First-principles data

Within SevenNet-l3i5 (machine-learned potential), InGa2AlSb2As2 (Cm) is found to have a formation energy of -0.24 eV atom⁻¹.
Ag3Au2CuSn6 (R-3) was studied in LAK (remark: doubtful: it includes the strain energy of another functional's geometry), where its formation energy equals 0.14 eV atom⁻¹.
Within LDA, ordered AlP0.8As0.2 (R3m) (remark: doubtful: it includes the strain energy of another functional's geometry) is found to have a formation energy of -0.59 eV atom⁻¹.
ordered In0.75Ga0.25Sb (P-43m) was studied in PET-OMat-S+D3(BJ) (machine-learned potential), where its formation energy equals -0.04 eV atom⁻¹.
intermetallic RuIr (P-6m2) was studied in GGA-PBE, where its formation energy equals -0.02 eV atom⁻¹.
β1-NiZn (P4/mmm) was studied in GGA-PBEsol, where its formation energy equals -0.27 eV atom⁻¹.
Within GGA-PBE, PtPdSi2 (platinum palladium silicide) (P21/m) is found to have a formation energy of -0.61 eV atom⁻¹.
ordered Sn0.25Si0.5Ge0.25 (Fmm2) was studied in PET-OMAD-S (machine-learned potential), where its formation energy equals 0.17 eV atom⁻¹.